DFT results

At the r²SCAN level, a neutral platinum monovacancy (V(Pt)) (site 1 of 2) in CuPt4Nb5 (space group P4/mmm) (40-atom simulation cell) shows a mean outward relaxation of the nearest neighbours around the defect of -0.018 Å and a largest displacement of a host atom of 0.044 Å.